Computed values

We ran B3LYP-D4/C-PCM on the second transition state in the aqueous cleavage of the Sn-O bond of SnF3-OSi(OH)3 (a cluster model of a silicate of Sn) by H2O2 (keeping its O-O bond) (3 further explicit waters, etchant at 1 mol/L, a path on which the metal first binds the new group; at this point: 2 H transfers) and found that its Sn-O distance (bond to the leaving group) is 2.130 Å and its magnitude of the imaginary frequency is 514 cm-1.

We ran B3LYP-D4/C-PCM on Int2 of Sn-O bond breaking in SnF₃-OSn(OH)₃ by H₂O₂ in aqueous solution (cluster model of SnO₂, O-O bond of the reagent kept) (3 further explicit waters, etchant at 1 mol/L, a path on which the metal first binds the new group; at this point: with the bond whole and a new group other than water on the metal) and found that its Sn-O distance (bond to the leaving group) is 2.110 Å.

When the second transition state in the aqueous cleavage of the Sn-O bond of SnF3-OSi(OH)3 (a cluster model of a silicate of Sn) by HCl (3 further explicit waters, etchant at 1 mol/L, its parts already together, a path on which the metal first binds the new group; at this point: H transfer) is calculated with B3LYP-D4/C-PCM, the Sn-O distance (bond to the leaving group) is 2.113 Å and the magnitude of the imaginary frequency is 373 cm-1.

When the gas-phase reaction SnCl₂ + H₂O₂ → Sn(OOH)Cl + HCl is calculated with ωB97X-D3(BJ), the Sn-O distance (new bond in the first product) is 2.06 Å, the Sn-O Mayer bond order (new bond in the first product) is 1.04, the Hirshfeld charge on the Sn in the first product is 0.49 e, the H-Cl distance (new bond in the second product) is 1.28 Å and the H-Cl Mayer bond order (new bond in the second product) is 0.99.